r²SCAN+D3(BJ) run on rhombohedral CCa2O6Si (R32) (remark: doubtful: it includes the strain energy of another functional's geometry) finished: E_f = -2.72 eV per atom
PBEsol+D3(BJ) run on orthorhombic AsIPbSr (Pmm2) finished: E_f = -0.65 eV per atom
r²SCAN+rVV10 run on orthorhombic SSe3TeZn5 (Imm2) finished: E_f = -0.78 eV per atom
PET-MAD-S 1.6 (machine-learned potential) run on ZrNbCN (R3m) finished: E_f = -1.26 eV per atom